Relaxed structures from a DFT study of an O vacancy holding one H in amorphous In-Ga-Mg oxide (In:Ga:Mg = 1:1:1)

They can include metastable forms and reference structures, such as a clean host or a free molecule. Learned potentials proposed many of the starting structures, and made any amorphous part.

A periodic cell (Ga22HIn22Mg22O87, charge -1), relaxed in HSE06:
154
Lattice="12.4288 0 0 0 12.4288 0 0 0 12.4288" pbc="T T T"
O 6.81 8.814 0.098
In 1.939 0.184 0.222
O 5.273 6.16 0.28
Ga 1.328 4.475 0.431
O 8.363 1.638 0.491
O 8.343 5.822 0.531
O 5.747 2.829 0.573
In 6.698 4.607 0.565
O 8.389 11.337 0.563
Mg 6.592 0.947 0.734
O 0.18 2.745 0.74
O 2.112 6.293 0.674
Ga 9.59 0.338 0.796
Ga 11.492 6.864 0.847
Ga 8.406 9.501 0.825
O 3.354 1.551 0.926
Ga 11.02 3.764 0.975
O 12.384 8.454 1.035
In 2.079 8.852 0.991
O 12.156 5.209 1.323
In 5.299 7.919 1.509
O 4.834 9.971 1.537
O 2.207 4.099 2.096
O 1.138 0.378 2.153
O 11.149 10.842 2.168
O 5.815 0.298 2.405
O 10.366 0.955 2.402
O 10.03 3.959 2.473
Ga 2.576 5.947 2.515
O 3.353 7.753 2.461
O 8.706 8.742 2.457
O 7.024 4.75 2.64
In 8.371 6.505 2.588
O 10.646 6.868 2.6
In 1.049 2.402 2.698
In 1.691 10.9 2.835
In 4.026 1.282 2.905
In 11.208 8.919 2.873
Ga 5.149 11.075 2.917
Ga 9.553 2.395 3.205
O 6.362 7.437 3.221
O 7.819 1.826 3.337
O 1.196 6.588 3.54
O 3.529 11.719 3.539
Ga 6.78 3.29 3.611
Ga 10.815 12.02 3.58
O 4.016 5.544 3.715
In 11.954 5.438 3.756
O 0.565 9.452 4.002
O 5.122 2.697 4.105
O 12.412 3.46 4.106
Mg 8.273 9.659 4.131
O 6.512 10.677 4.061
Mg 7.488 0.05 4.21
O 2.561 2.094 4.204
Mg 2.226 8.134 4.235
Ga 5.042 6.917 4.425
O 9.233 11.449 4.407
O 8.618 6.221 4.651
O 10.193 8.918 4.829
O 11.936 0.216 4.896
In 3.437 3.951 4.862
O 10.004 2.31 4.98
O 4.274 8.496 5.025
Mg 11.849 2.233 5.548
O 7.273 3.517 5.46
Ga 9.805 7.249 5.502
O 11.549 6.599 5.636
Mg 5.876 9.639 5.579
Mg 12.297 8.619 5.666
Mg 7.417 5.369 5.883
Mg 2.788 1.229 6.002
O 2.164 5.067 6.012
O 5.647 6.108 5.998
O 4.562 0.327 6.077
O 7.489 0.886 6.095
Ga 8.641 2.391 6.098
H 2.114 11.515 6.087
In 5.708 2.077 6.2
O 1.683 8.221 6.181
O 7.758 9.581 6.214
In 9.614 10.526 6.426
In 0.414 11.778 6.568
O 3.843 2.882 6.686
O 1.031 1.69 6.841
Mg 3.37 8.934 6.763
O 11.674 10.025 6.902
O 11.55 3.75 6.984
In 1.174 3.826 7.245
Mg 1.988 6.606 7.168
O 4.909 10.04 7.229
O 9.533 7.242 7.304
Ga 4.669 11.802 7.596
Mg 11.235 6.149 7.688
O 7.754 5.126 7.785
Ga 5.239 6.368 7.808
O 9.615 12.006 7.788
O 9.023 2.563 7.879
O 3.688 7.355 7.902
In 7.883 0.68 8.301
O 6.286 2.342 8.256
Ga 8.163 6.801 8.374
O 6.509 7.619 8.443
Ga 10.63 3.276 8.518
O 0.877 5.638 8.503
Mg 6.505 9.746 8.512
O 0.348 11.995 8.641
Mg 4.219 2.999 8.702
O 3.46 0.016 8.817
O 5.193 4.804 8.803
Mg 12.332 9.507 8.756
O 6.132 11.928 8.798
Ga 6.888 3.97 8.932
Mg 0.969 1.486 8.965
O 2.225 3.227 8.988
O 11.542 7.723 9.108
O 1.929 9.508 9.075
O 10.504 4.981 9.253
O 11.474 1.942 9.462
Mg 10.725 12.286 9.461
In 3.417 8.305 9.838
O 8.043 9.738 9.918
Ga 2.034 4.751 10
In 1.883 11.39 9.997
Mg 12.039 6.065 10.139
O 5.264 9.271 10.108
O 8.764 0.592 10.18
O 8.482 7.012 10.177
O 11.16 10.366 10.15
Ga 4.816 0.243 10.27
O 3.031 6.299 10.289
In 9.967 8.613 10.289
O 4.551 2.044 10.46
O 7.695 3.917 10.607
Mg 6.929 8.213 10.632
O 1.242 0.967 10.885
Mg 7.903 11.452 10.974
O 0.616 4.698 11.134
In 9.33 5.28 11.106
Mg 8.731 2.282 11.177
O 3.551 11.654 11.35
Mg 11.937 1.91 11.423
O 10.874 6.629 11.607
O 6.111 12.116 11.583
O 10.287 3.409 11.776
O 3.116 4.185 11.789
In 5.038 10.26 11.947
O 10.976 0.183 12.024
Ga 3.585 6.13 12.02
O 3.578 8.379 12.016
O 1.148 10.714 11.989
Ga 4.136 2.695 12.123
O 9.947 9.136 12.329
In 11.535 10.546 12.306

A periodic cell (Ga22HIn22Mg22O87, charge +1), relaxed in r2SCAN:
154
Lattice="12.4288 0 0 0 12.4288 0 0 0 12.4288" pbc="T T T"
O 6.742 8.904 0.132
In 1.995 0.052 0.326
O 5.243 6.154 0.289
Ga 1.293 4.444 0.385
O 8.305 1.713 0.499
In 6.677 4.581 0.546
O 8.321 5.84 0.511
O 2.083 6.316 0.599
O 8.25 11.439 0.635
Mg 6.618 0.829 0.727
Ga 9.541 0.39 0.76
O 3.148 1.694 0.82
O 0.168 2.701 0.771
O 5.55 2.829 0.761
In 1.943 8.629 0.786
Ga 11.415 6.811 0.861
Ga 8.346 9.589 0.871
Ga 10.994 3.72 1.016
O 12.308 8.421 1.022
O 12.144 5.178 1.312
In 5.16 7.988 1.469
O 4.621 10.08 1.522
O 2.252 4.109 2.01
O 11.065 10.846 2.116
O 1.322 0.269 2.29
O 5.541 0.386 2.304
O 10.378 0.992 2.335
O 3.154 7.912 2.369
Ga 2.498 5.965 2.463
O 8.721 8.8 2.474
In 4.254 1.973 2.558
O 10.072 3.96 2.574
O 7.051 4.785 2.62
In 8.323 6.562 2.554
O 10.587 6.846 2.591
In 1.121 2.374 2.683
In 11.13 8.921 2.828
Ga 5.102 11.147 2.885
O 6.324 7.489 3.119
Ga 9.576 2.363 3.247
O 7.817 1.79 3.333
O 1.133 6.582 3.508
Ga 10.754 12.038 3.511
O 3.986 5.648 3.592
Ga 6.964 3.37 3.666
In 11.911 5.376 3.759
O 0.619 9.449 3.827
In 1.366 11.421 3.91
O 6.527 10.773 3.986
O 3.577 11.281 3.984
O 2.752 2.179 4.084
O 0.042 3.402 4.12
O 5.255 2.912 4.154
Mg 2.218 8.161 4.157
Mg 8.292 9.704 4.151
Mg 7.563 0.062 4.327
Ga 5.108 6.898 4.388
O 9.262 11.465 4.439
O 8.512 6.331 4.647
O 12.061 0.147 4.696
O 10.241 8.933 4.829
H 3.884 11.791 4.781
In 3.558 4.121 4.92
O 10.045 2.106 5.006
O 4.343 8.456 4.978
Mg 11.899 2.156 5.545
O 7.454 3.54 5.487
Ga 9.793 7.258 5.483
Mg 5.879 9.683 5.501
O 11.528 6.574 5.613
Mg 12.288 8.629 5.594
Mg 2.81 1.414 5.945
Mg 7.438 5.389 5.937
O 5.558 5.92 5.932
O 4.505 0.343 5.996
O 2.155 5.121 6
O 7.502 0.905 6.144
O 1.69 8.265 6.106
In 5.759 2.116 6.191
Ga 8.74 2.377 6.178
O 7.751 9.659 6.197
In 9.677 10.526 6.468
In 0.729 11.626 6.633
O 3.899 2.941 6.676
Mg 3.417 8.909 6.664
O 1.062 1.735 6.8
O 11.717 9.998 6.914
O 11.494 3.74 6.971
Mg 1.94 6.656 7.148
In 1.133 3.857 7.207
O 4.895 10.075 7.153
O 9.507 7.226 7.284
Ga 4.641 11.826 7.553
Mg 11.191 6.122 7.673
O 7.726 5.125 7.84
Ga 5.215 6.343 7.759
O 3.677 7.357 7.844
O 9.626 12.008 7.836
O 9.039 2.552 7.965
In 7.884 0.678 8.342
O 6.278 2.365 8.262
O 6.484 7.635 8.3
Ga 8.14 6.822 8.379
Mg 6.537 9.74 8.421
O 0.837 5.646 8.477
Ga 10.661 3.265 8.563
O 0.39 12.008 8.636
Mg 4.207 3.026 8.684
O 3.446 0.057 8.786
O 5.147 4.833 8.836
Mg 12.335 9.457 8.765
O 6.1 11.947 8.758
Mg 1.008 1.491 8.971
O 2.21 3.222 8.968
Ga 6.839 3.991 8.986
O 11.505 7.705 9.098
O 1.904 9.497 9.143
O 10.481 4.973 9.278
O 11.525 1.934 9.495
Mg 10.768 12.285 9.486
In 3.473 8.307 9.776
O 8.057 9.746 9.888
Ga 1.997 4.768 9.95
In 1.901 11.388 9.998
Mg 12.011 6.067 10.139
O 5.296 9.296 10.056
Ga 4.836 0.248 10.218
O 8.768 0.592 10.226
O 8.432 7.026 10.183
O 11.275 10.355 10.218
O 2.955 6.343 10.257
In 9.971 8.619 10.311
O 4.606 2.06 10.421
O 7.593 3.93 10.702
Mg 6.934 8.259 10.666
O 1.207 0.804 10.958
Mg 7.905 11.434 10.965
O 0.578 4.662 11.103
In 9.301 5.292 11.112
Mg 8.709 2.308 11.173
O 3.54 11.669 11.333
Mg 11.951 1.865 11.458
O 6.105 12.121 11.537
O 10.841 6.678 11.597
O 3.099 4.214 11.694
O 10.271 3.408 11.803
In 5.023 10.277 11.922
O 10.949 0.165 12.023
Ga 4.074 2.707 12.02
Ga 3.595 6.093 11.952
O 3.641 8.376 11.988
O 9.853 9.231 12.327
O 1.255 10.519 12.356
In 11.546 10.543 12.369

A periodic cell (Ga22HIn22Mg22O87, charge +1), relaxed in HSE06:
154
Lattice="12.4288 0 0 0 12.4288 0 0 0 12.4288" pbc="T T T"
O 6.738 8.892 0.125
In 1.986 0.056 0.328
O 5.223 6.16 0.306
Ga 1.29 4.447 0.387
O 8.28 1.688 0.48
O 8.295 5.83 0.52
In 6.648 4.606 0.592
O 2.086 6.312 0.61
O 8.262 11.406 0.608
Mg 6.575 0.862 0.698
O 5.544 2.852 0.744
Ga 9.513 0.376 0.755
O 3.164 1.682 0.808
O 0.169 2.699 0.763
In 1.939 8.63 0.793
Ga 11.416 6.793 0.867
Ga 8.352 9.563 0.854
Ga 10.995 3.714 1.01
O 12.321 8.389 1.033
O 12.144 5.166 1.32
In 5.16 7.992 1.469
O 4.655 10.075 1.526
O 2.246 4.109 2.011
O 11.073 10.82 2.123
O 1.344 0.295 2.299
O 5.517 0.393 2.267
O 10.345 0.963 2.333
O 3.154 7.912 2.363
Ga 2.498 5.965 2.467
O 8.713 8.78 2.46
In 4.232 1.957 2.561
O 10.063 3.929 2.554
O 7.06 4.774 2.644
In 8.326 6.56 2.562
O 10.598 6.839 2.598
In 1.113 2.39 2.682
In 11.174 8.904 2.828
Ga 5.118 11.159 2.881
O 6.316 7.459 3.097
Ga 9.577 2.347 3.246
O 7.818 1.784 3.35
O 1.139 6.583 3.515
Ga 10.767 12.024 3.501
O 3.97 5.648 3.618
Ga 6.954 3.353 3.675
In 11.922 5.39 3.772
O 0.65 9.466 3.826
In 1.38 11.438 3.909
O 6.539 10.797 3.983
O 3.587 11.321 3.968
O 2.744 2.196 4.084
O 5.244 2.897 4.146
O 0.03 3.415 4.107
Mg 2.225 8.166 4.147
Mg 8.32 9.713 4.12
Mg 7.595 0.06 4.346
Ga 5.116 6.894 4.383
O 9.284 11.463 4.445
O 8.534 6.334 4.647
O 12.068 0.144 4.682
O 10.291 8.927 4.808
H 3.895 11.81 4.772
In 3.545 4.109 4.919
O 10.044 2.113 5.007
O 4.377 8.467 4.961
Mg 11.901 2.172 5.541
O 7.441 3.538 5.492
Ga 9.805 7.273 5.482
Mg 5.926 9.677 5.495
O 11.534 6.574 5.624
Mg 12.314 8.639 5.595
Mg 2.808 1.424 5.947
Mg 7.448 5.394 5.923
O 5.584 5.957 5.937
O 4.498 0.351 6.008
O 2.163 5.106 6.017
O 7.498 0.91 6.149
O 1.718 8.267 6.099
O 7.807 9.614 6.117
In 5.756 2.114 6.194
Ga 8.734 2.38 6.172
In 9.685 10.517 6.453
Mg 3.46 8.891 6.638
In 0.724 11.629 6.63
O 3.91 2.945 6.671
O 1.066 1.75 6.798
O 11.722 9.998 6.917
O 11.504 3.721 6.979
Mg 1.953 6.657 7.141
O 4.926 10.074 7.142
In 1.125 3.867 7.219
O 9.513 7.246 7.282
Ga 4.652 11.82 7.546
Mg 11.189 6.158 7.692
O 7.733 5.144 7.825
Ga 5.231 6.357 7.761
O 9.598 11.972 7.839
O 3.686 7.367 7.852
O 9.044 2.543 7.953
In 7.884 0.678 8.338
O 6.285 2.369 8.251
O 6.493 7.646 8.319
Ga 8.148 6.834 8.376
O 0.838 5.665 8.479
Mg 6.492 9.745 8.483
Ga 10.654 3.27 8.563
O 0.393 12.017 8.624
Mg 4.21 3.047 8.68
O 3.456 0.017 8.789
O 5.167 4.838 8.818
Mg 12.322 9.463 8.782
O 6.102 11.947 8.756
Mg 0.98 1.502 8.968
O 2.205 3.24 8.968
Ga 6.856 3.995 8.963
O 11.489 7.717 9.127
O 1.876 9.498 9.201
O 10.476 4.976 9.275
O 11.511 1.935 9.501
Mg 10.747 12.277 9.476
In 3.446 8.306 9.787
Ga 1.986 4.787 9.948
O 8.04 9.748 9.906
In 1.903 11.406 9.983
O 5.271 9.283 10.073
Ga 4.819 0.242 10.218
O 8.755 0.592 10.217
Mg 11.984 6.065 10.151
O 8.438 7.033 10.18
O 11.257 10.366 10.22
O 2.981 6.336 10.256
In 9.957 8.63 10.319
O 4.585 2.052 10.412
O 7.616 3.928 10.665
Mg 6.929 8.252 10.669
O 1.194 0.787 10.959
Mg 7.891 11.442 10.968
O 0.584 4.692 11.108
In 9.281 5.287 11.117
Mg 8.703 2.308 11.171
O 3.524 11.659 11.339
Mg 11.934 1.841 11.463
O 6.084 12.112 11.533
O 10.82 6.647 11.617
O 3.09 4.215 11.698
O 10.257 3.407 11.807
In 5.011 10.273 11.927
O 10.934 0.159 12.037
Ga 4.069 2.712 12.011
Ga 3.585 6.089 11.959
O 3.618 8.385 11.991
O 9.874 9.217 12.327
O 1.234 10.526 12.421
In 11.538 10.553 12.369

A periodic cell (Ga22HIn22Mg22O87, charge +1), relaxed in r2SCAN:
154
Lattice="12.4288 0 0 0 12.4288 0 0 0 12.4288" pbc="T T T"
In 11.535 10.547 0.014
O 1.29 10.636 0.042
O 6.798 8.862 0.109
O 5.275 6.148 0.232
Ga 1.3 4.425 0.38
In 1.782 0.261 0.473
O 8.331 1.704 0.53
In 6.712 4.571 0.498
O 8.355 5.835 0.492
O 5.731 2.78 0.558
O 2.141 6.299 0.59
O 8.284 11.413 0.631
Ga 9.536 0.377 0.8
Mg 6.599 0.901 0.801
O 0.185 2.715 0.751
Ga 11.424 6.848 0.829
In 1.977 8.616 0.805
Ga 8.359 9.571 0.863
O 3.395 1.433 0.959
Ga 10.999 3.752 0.985
O 12.329 8.472 0.974
O 12.146 5.209 1.259
In 5.198 7.968 1.41
O 4.727 10.032 1.429
O 2.165 4.127 2.071
O 11.01 10.864 2.131
O 1.006 0.412 2.363
O 10.377 1.018 2.353
O 3.185 7.922 2.371
O 5.856 0.281 2.515
O 10.1 3.998 2.544
Ga 2.488 5.977 2.467
In 8.314 6.557 2.535
O 8.738 8.79 2.466
O 7.033 4.784 2.582
O 10.609 6.884 2.558
In 1.044 2.476 2.785
In 11.149 8.939 2.845
Ga 5.116 11.028 2.869
In 4.078 1.285 2.996
O 6.307 7.468 3.101
Ga 9.553 2.417 3.222
O 7.823 1.842 3.331
O 3.45 11.68 3.342
O 1.111 6.649 3.463
Ga 10.713 12.068 3.544
Ga 6.826 3.339 3.575
O 3.961 5.631 3.581
In 11.893 5.438 3.744
O 0.61 9.491 3.819
In 1.438 11.481 3.91
O 6.482 10.6 4.012
O 5.149 2.818 4.073
Mg 8.287 9.711 4.142
Mg 7.358 0.068 4.198
O 2.593 2.115 4.247
O 0.013 3.503 4.22
Mg 2.205 8.194 4.152
Ga 5.063 6.896 4.353
O 9.171 11.506 4.419
O 8.541 6.346 4.617
O 11.951 0.152 4.801
In 3.492 4.041 4.832
O 10.229 8.979 4.84
O 10.043 2.238 4.982
O 4.291 8.464 4.966
O 7.37 3.546 5.426
Ga 9.796 7.29 5.476
Mg 5.9 9.57 5.534
Mg 11.867 2.173 5.571
O 11.54 6.62 5.583
Mg 12.274 8.676 5.587
O 4.727 0.404 5.771
O 2.159 5.132 5.948
Mg 7.435 5.396 5.877
O 5.571 5.954 5.889
O 7.518 0.905 6.128
Mg 2.874 1.328 6.137
Ga 8.694 2.391 6.113
O 1.666 8.305 6.121
In 5.777 2.202 6.175
O 7.756 9.67 6.281
In 9.65 10.615 6.447
In 0.688 11.655 6.541
O 3.9 2.982 6.67
Mg 3.404 8.925 6.679
O 1.007 1.738 6.812
O 11.71 10.06 6.92
O 11.506 3.817 7.009
In 1.167 3.841 7.145
Mg 1.941 6.659 7.101
O 4.902 10.089 7.143
O 9.535 7.16 7.264
Ga 4.8 11.884 7.315
Mg 11.189 5.996 7.597
Ga 5.212 6.325 7.71
O 7.743 5.094 7.784
O 3.675 7.346 7.825
O 9.049 2.544 7.907
O 9.629 11.988 7.927
O 3.383 0.425 8.087
O 6.508 7.615 8.176
In 7.882 0.709 8.312
O 6.279 2.356 8.28
Ga 8.145 6.793 8.334
H 2.56 12.344 8.305
Mg 6.574 9.675 8.385
O 0.853 5.674 8.455
Ga 10.654 3.234 8.554
O 0.92 12.015 8.56
Mg 4.186 3.003 8.681
Mg 12.373 9.37 8.685
O 6.026 12.002 8.746
O 5.159 4.822 8.798
Mg 1.012 1.507 9.018
O 2.182 3.229 8.957
Ga 6.849 3.997 8.954
O 11.463 7.709 9.074
O 10.496 4.941 9.286
O 1.847 9.345 9.251
O 11.493 1.86 9.481
Mg 10.597 12.324 9.67
In 3.498 8.24 9.785
Ga 1.956 4.798 9.879
O 8.104 9.768 9.891
O 5.367 9.182 10.025
Mg 11.998 6.084 10.107
O 8.444 7.023 10.134
Ga 4.929 0.243 10.209
O 8.684 0.605 10.243
O 11.536 10.438 10.233
O 3.068 6.232 10.263
In 9.995 8.63 10.281
In 1.55 11.126 10.33
O 4.456 1.982 10.41
O 7.625 3.95 10.658
Mg 6.989 8.244 10.684
O 3.574 11.53 10.807
O 1.127 0.791 11.024
Mg 7.862 11.434 11.026
O 0.596 4.706 11.089
In 9.314 5.299 11.082
Mg 8.657 2.317 11.206
Mg 11.877 1.903 11.457
O 10.84 6.71 11.568
O 6.072 12.118 11.605
O 10.28 3.386 11.78
O 3.08 4.069 11.819
In 4.95 10.258 11.821
O 3.598 8.468 11.946
O 10.898 0.152 11.987
Ga 3.627 5.899 11.964
Ga 4.127 2.587 12.122
O 9.87 9.258 12.273

A periodic cell (Ga22HIn22Mg22O87, charge +1), relaxed in HSE06:
154
Lattice="12.4288 0 0 0 12.4288 0 0 0 12.4288" pbc="T T T"
In 11.52 10.556 0.004
O 1.266 10.663 0.047
O 6.797 8.842 0.108
O 5.255 6.149 0.247
Ga 1.298 4.427 0.378
In 1.725 0.291 0.498
O 8.304 1.68 0.515
O 5.715 2.797 0.527
In 6.684 4.584 0.536
O 8.331 5.819 0.503
O 2.149 6.296 0.599
O 8.296 11.382 0.615
O 0.193 2.709 0.745
Ga 9.512 0.366 0.8
Mg 6.564 0.92 0.777
Ga 11.431 6.835 0.833
In 1.972 8.613 0.806
O 3.381 1.421 0.949
Ga 8.363 9.545 0.852
Ga 11.006 3.744 0.98
O 12.343 8.454 0.971
O 12.148 5.198 1.261
In 5.199 7.974 1.41
O 4.759 10.033 1.427
O 2.162 4.131 2.069
O 11.029 10.842 2.135
O 1.017 0.438 2.403
O 10.351 0.993 2.353
O 3.188 7.925 2.36
O 5.845 0.303 2.492
O 10.097 3.97 2.523
Ga 2.492 5.976 2.47
In 8.314 6.556 2.541
O 8.732 8.767 2.455
O 7.037 4.772 2.601
O 10.631 6.886 2.562
In 1.049 2.501 2.795
In 11.204 8.928 2.845
Ga 5.128 11.048 2.858
In 4.072 1.293 2.987
O 6.301 7.442 3.079
Ga 9.56 2.406 3.225
O 3.462 11.693 3.334
O 7.829 1.845 3.352
O 1.121 6.652 3.467
Ga 10.732 12.056 3.537
Ga 6.827 3.332 3.596
O 3.946 5.633 3.61
In 11.906 5.458 3.759
O 0.651 9.507 3.815
In 1.472 11.494 3.938
O 6.492 10.625 4
O 5.147 2.815 4.078
Mg 2.221 8.198 4.141
Mg 8.309 9.72 4.112
Mg 7.378 0.069 4.201
O 2.603 2.133 4.244
O 0.003 3.52 4.21
Ga 5.077 6.89 4.35
O 9.189 11.505 4.415
O 8.565 6.348 4.612
O 11.937 0.154 4.816
In 3.497 4.035 4.846
O 10.293 8.976 4.816
O 4.329 8.469 4.949
O 10.044 2.26 4.986
O 7.363 3.547 5.442
Ga 9.807 7.312 5.472
Mg 5.952 9.563 5.519
Mg 11.869 2.185 5.565
O 11.547 6.619 5.588
Mg 12.304 8.688 5.589
O 4.731 0.411 5.775
Mg 7.454 5.404 5.873
O 5.599 5.984 5.897
O 2.171 5.116 5.972
O 7.518 0.907 6.13
Mg 2.878 1.336 6.139
Ga 8.691 2.389 6.109
O 1.7 8.308 6.111
In 5.778 2.196 6.18
O 7.831 9.599 6.165
In 9.659 10.611 6.422
In 0.672 11.668 6.545
O 3.913 2.98 6.673
Mg 3.454 8.901 6.651
O 1.008 1.753 6.809
O 11.718 10.065 6.924
O 11.514 3.822 7.025
Mg 1.95 6.663 7.095
O 4.939 10.085 7.126
In 1.16 3.846 7.157
O 9.54 7.145 7.255
Ga 4.799 11.878 7.303
Mg 11.185 5.987 7.593
Ga 5.228 6.337 7.716
O 7.742 5.11 7.782
O 3.682 7.352 7.837
O 9.059 2.53 7.898
O 9.593 11.951 7.924
O 3.38 0.403 8.067
O 6.518 7.628 8.191
In 7.88 0.707 8.309
O 6.291 2.356 8.275
Ga 8.153 6.803 8.334
H 2.55 12.34 8.288
O 0.848 5.696 8.454
Mg 6.505 9.675 8.46
Ga 10.648 3.234 8.558
O 0.949 12.019 8.556
Mg 4.185 3.019 8.682
Mg 12.35 9.384 8.71
O 6.019 11.998 8.739
O 5.173 4.824 8.787
Ga 6.859 3.999 8.944
Mg 1.004 1.509 9.021
O 2.174 3.25 8.959
O 11.434 7.73 9.103
O 10.487 4.937 9.29
O 1.805 9.338 9.314
O 11.485 1.853 9.477
Mg 10.567 12.315 9.66
In 3.46 8.238 9.799
Ga 1.937 4.825 9.87
O 8.076 9.767 9.907
O 5.336 9.156 10.049
Mg 11.966 6.093 10.113
O 8.442 7.025 10.135
Ga 4.921 0.237 10.197
O 8.672 0.602 10.235
O 11.497 10.461 10.23
O 3.083 6.227 10.268
In 9.969 8.64 10.287
In 1.553 11.143 10.343
O 4.439 1.97 10.399
O 7.641 3.945 10.636
Mg 6.977 8.232 10.691
O 3.582 11.508 10.771
O 1.116 0.789 11.035
Mg 7.85 11.438 11.032
O 0.599 4.742 11.091
In 9.295 5.293 11.09
Mg 8.648 2.315 11.207
Mg 11.854 1.888 11.454
O 10.817 6.681 11.589
O 6.056 12.111 11.598
O 10.273 3.375 11.784
O 3.068 4.062 11.826
In 4.933 10.258 11.822
O 3.57 8.494 11.948
O 10.884 0.152 12.004
Ga 3.619 5.881 11.969
Ga 4.107 2.577 12.11
O 9.883 9.246 12.27

A periodic cell (Ga22HIn22Mg22O87, charge +1), relaxed in r2SCAN:
154
Lattice="12.4288 0 0 0 12.4288 0 0 0 12.4288" pbc="T T T"
O 6.803 8.832 0.061
In 1.897 0.15 0.307
O 5.274 6.19 0.314
O 8.35 1.65 0.424
Ga 1.306 4.577 0.392
O 8.389 11.343 0.408
In 6.714 4.617 0.523
O 8.375 5.837 0.503
O 2.085 6.421 0.617
Ga 9.583 0.337 0.656
O 0.184 2.821 0.718
O 5.707 2.847 0.696
Ga 8.409 9.522 0.746
Mg 6.589 0.968 0.773
Ga 11.442 6.933 0.788
In 2.034 8.778 0.883
O 3.237 1.646 1.008
Ga 11.006 3.813 0.957
O 12.373 8.502 1.03
O 12.132 5.281 1.281
In 5.318 7.965 1.53
O 4.83 10.016 1.546
H 2.097 10.328 1.892
O 2.245 4.218 2.03
O 11.234 10.866 2.137
O 1.03 0.48 2.152
O 10.331 0.921 2.296
O 5.75 0.286 2.442
O 9.981 3.973 2.439
O 3.32 7.866 2.414
O 8.733 8.81 2.405
Ga 2.595 6.039 2.478
In 1.116 2.522 2.624
O 6.989 4.811 2.619
In 8.373 6.509 2.561
O 10.612 6.898 2.558
In 11.107 8.945 2.845
In 4.014 1.337 2.942
Ga 4.999 11.08 2.975
Ga 9.541 2.369 3.099
O 7.797 1.836 3.268
O 6.411 7.546 3.266
In 1.277 11.265 3.35
O 1.223 6.667 3.513
Ga 10.698 12.014 3.517
Ga 6.785 3.328 3.565
O 3.386 11.777 3.646
In 11.971 5.544 3.699
O 4.048 5.634 3.658
O 0.558 9.407 3.942
O 12.408 3.566 3.994
Mg 7.409 0.06 4.143
O 5.138 2.738 4.138
Mg 8.163 9.642 4.077
O 6.427 10.694 4.074
O 2.544 2.188 4.212
Mg 2.256 8.2 4.22
Ga 5.079 6.961 4.441
O 9.164 11.442 4.376
O 8.625 6.203 4.627
O 12.159 12.297 4.68
O 10.101 8.94 4.816
O 10.097 2.089 4.872
In 3.497 4.058 4.859
O 4.252 8.518 5.029
O 7.348 3.515 5.401
Mg 11.872 2.522 5.486
Ga 9.796 7.245 5.478
O 11.562 6.661 5.598
Mg 12.296 8.664 5.648
Mg 5.794 9.694 5.594
O 2.122 5.114 5.949
Mg 7.432 5.356 5.873
O 7.512 0.896 6.033
Mg 2.788 1.342 6.006
Ga 8.705 2.368 5.965
O 5.628 6.045 5.974
O 4.504 0.363 6.206
In 5.722 2.103 6.215
O 1.675 8.296 6.177
O 7.662 9.612 6.318
In 9.549 10.421 6.44
O 3.827 2.953 6.7
O 0.924 1.646 6.755
Mg 3.35 8.975 6.806
In 12.071 12.119 6.793
O 11.585 3.864 6.944
O 11.63 10.024 6.903
Mg 1.981 6.65 7.13
In 1.234 3.862 7.261
O 9.521 7.266 7.281
O 4.872 10.065 7.253
Mg 11.241 6.156 7.633
O 10.007 12.16 7.553
Ga 4.868 11.829 7.711
O 9.11 2.565 7.75
O 7.765 5.093 7.776
Ga 5.236 6.353 7.788
O 3.697 7.349 7.857
In 8.026 0.72 8.183
O 6.295 2.33 8.277
Mg 6.653 9.712 8.347
Ga 8.169 6.772 8.362
O 6.51 7.597 8.42
Ga 10.669 3.303 8.478
O 0.939 5.638 8.492
O 6.517 11.77 8.588
Mg 4.242 3.002 8.733
Mg 12.406 9.492 8.707
O 0.454 12.029 8.67
O 5.179 4.808 8.813
Ga 6.87 3.982 8.943
Mg 1.025 1.509 9.028
O 2.236 3.198 8.996
O 11.597 7.713 9.027
O 2.006 9.539 9.028
O 3.655 12.427 8.975
O 10.517 4.995 9.214
O 11.53 1.98 9.432
Mg 10.791 12.323 9.672
In 3.52 8.333 9.778
O 8.144 9.701 9.835
Ga 2.083 4.773 9.995
O 8.853 0.582 10.083
Mg 12.081 6.074 10.083
O 5.336 9.353 10.059
O 11.234 10.351 10.127
In 1.93 11.359 10.056
O 8.488 6.994 10.158
In 10.018 8.584 10.241
O 3.057 6.343 10.263
Ga 4.66 0.382 10.522
O 4.505 2.179 10.575
O 7.677 3.919 10.619
Mg 6.953 8.231 10.576
Mg 7.814 11.466 10.766
O 1.267 0.942 10.924
Mg 8.739 2.289 11.116
O 0.617 4.689 11.084
In 9.352 5.285 11.076
Mg 11.983 2.004 11.415
O 10.904 6.666 11.527
O 3.511 11.691 11.542
O 6.097 12.182 11.535
O 10.304 3.412 11.742
O 3.102 4.28 11.797
O 11.007 0.19 11.907
In 5.067 10.261 11.943
Ga 3.607 6.211 12
O 3.632 8.429 11.973
O 1.173 10.636 12.02
Ga 4.082 2.805 12.256
O 9.973 9.079 12.32
In 11.546 10.505 12.293
